Task: estimate the HSE06-D3(BJ)//r2SCAN+rVV10 result for the reaction O-Ta(NMe2)2(OH)2* + H2O → O-Ta(NMe2)(OH)3* + HNMe2 (co-reactant's ligand exchange; following O-H* + Ta(NMe2)5 → O-Ta(NMe2)4* + HNMe2 and then O-Ta(NMe2)4* + H2O → O-Ta(NMe2)3(OH)* + HNMe2 and then O-Ta(NMe2)3(OH)* + H2O → O-Ta(NMe2)2(OH)2* + HNMe2; the grafted Ta is bonded to one O and one OH of the surface) on α-cristobalite SiO$_2$(101) with a single-silanol density of 4.9 nm⁻² (1.63 nm² surface cell) (remark: not checked against measurements).
Answer: energy change on reactant adsorption (adsorbed minus separated) -0.74 eV, ΔE from infinitely separated reactants to infinitely separated products -0.07 eV, reaction energy ΔE at the best site sampled, with reactants and products at infinite separation -0.38 eV, pre-desorption reaction energy E$_{rxn}$ (vs. separated reactants) -1.38 eV and E$_{des}$ of the gas-phase product 1.31 eV

Q: What does ωB97X-D3(BJ) give for the transition state for gas-phase ligand exchange between SiF$_4$ and SiCl(CH$_3$)$_3$ to give SiClF$_3$ and SiF(CH$_3$)$_3$ (singlet pathway)?
A: The r(Si–F) for the bond being formed is 1.98 Å and the Mayer bond order of the forming Si-F bond is 0.43.

Q: What does r2SCAN+rVV10//rev-vdW-DF2 give for the conversion of cyclo[CH(SiI)CHCHCHCH](ads) to Cp(ads) and SiI(ads) on HfSi(210) terminated by silicon (cell setting b < c < a) (remark: not checked against measurements)?
A: The reaction energy with each species adsorbed separately is -0.19 eV.

Q: What does rev-vdW-DF2//r2SCAN+rVV10 give for the reaction O-H* + Mg(EtCp)2 → O-Mg(EtCp)* + EtCpH (first ligand exchange) on hydroxylated α-Al$_2$O$_3$(0001), with 15.3 bridging OH per nm² (1.37 nm² surface cell) (remark: not checked against measurements; a ligand has slipped in that state)?
A: The energy change on reactant adsorption (adsorbed minus separated) is -1.65 eV.